Relaxed structures from a DFT study of a free-standing (100) film of 6 cation layers cut from antipolar orthorhombic (Pbca) HfO2; indexed on a 10.0 × 5.2 × 5.0 Å cell, at -3% biaxial strain, bare

They can include metastable forms, forms that only their symmetry keeps from distorting, and reference structures, such as a clean host or a free molecule. Many lattices were held, and may come from another functional. Learned potentials proposed many of the starting structures, and made any amorphous part.

A film (12 Hf and 24 O atoms), relaxed in r2SCAN+rVV10:
36
Lattice="4.8903 0 0 0 5.0589 0 0 0 29.3" pbc="T T F"
O 0.183 3.62 7.018
O 2.667 0.903 7.187
Hf 3.906 2.312 7.928
Hf 1.389 4.777 8.155
O 2.45 3.209 8.876
O 0.116 1.08 9.039
O 0.093 3.59 9.644
O 2.397 0.573 9.95
Hf 1.34 2.279 10.563
Hf 3.903 4.765 10.877
O 3.034 2.794 11.494
O 0.376 0.969 11.753
O 0.483 3.524 12.382
O 3.016 4.946 12.714
Hf 1.103 0.13 13.491
Hf 3.572 2.999 13.468
O 2.284 1.655 14.443
O 4.739 1.532 14.464
O 2.31 4.052 14.897
O 4.753 4.133 14.868
Hf 3.486 0.46 15.865
Hf 1.068 2.666 15.852
O 1.627 0.931 16.801
O 4.12 2.253 16.798
O 1.698 3.541 17.599
O 4.061 4.86 17.702
Hf 3.4 2.918 18.527
Hf 1.014 0.081 18.658
O 2.241 1.545 19.393
O 4.83 3.637 19.728
O 2.33 4.024 20.212
O 4.849 1.11 20.287
Hf 1.203 2.5 21.116
Hf 3.724 4.941 21.333
O 2.486 1.281 22.082
O 0.046 3.688 22.282

A film (12 Hf and 24 O atoms), relaxed in r2SCAN+rVV10:
36
Lattice="4.8903 0 0 0 5.0589 0 0 0 29.4" pbc="T T F"
O 0.109 4.025 7.013
O 2.595 1.327 7.162
Hf 3.841 2.716 7.932
Hf 1.321 0.136 8.131
O 2.392 3.648 8.854
O 0.05 1.478 9.055
O 0.038 3.997 9.639
O 2.371 1.059 9.89
Hf 1.315 2.701 10.555
Hf 3.856 0.161 10.871
O 2.856 3.546 11.518
O 0.274 1.449 11.83
O 0.321 3.958 12.251
O 2.797 1.067 12.542
Hf 3.901 2.68 13.222
Hf 1.293 0.177 13.526
O 2.605 3.847 14.218
O 4.768 1.282 14.518
O 0.121 3.775 14.882
O 2.284 1.21 15.182
Hf 3.596 4.879 15.874
Hf 0.988 2.376 16.178
O 2.092 3.99 16.858
O 4.568 1.098 17.149
O 4.615 3.607 17.571
O 2.033 1.51 17.881
Hf 1.033 4.895 18.529
Hf 3.574 2.355 18.845
O 2.517 3.997 19.51
O 4.85 1.058 19.761
O 4.838 3.577 20.345
O 2.497 1.408 20.546
Hf 3.567 4.92 21.269
Hf 1.048 2.34 21.468
O 2.293 3.729 22.238
O 4.779 1.031 22.387
